bixbyite In2O3 [Ia-3], complex formed by a substitutional Zn impurity at the In site and a substitutional Zn impurity at the In site (Zn(In)–Zn(In)), charge -1, spin 1/2, on the In site with 6 O at a mean 2.18 Å and the In site with 6 O at a mean 2.19 Å, about C1 symmetry, nucleus: In with 6 O at 2.13 to 2.25 Å, 2.25 Å from the atom with the most spin
functional: r²SCAN on HSE06 geometries
remark: this charge is never the stable one
¹¹⁵In nuclear quadrupole coupling constant: 147 MHz
Voronoi atomic spin population ρ: -0.004 electrons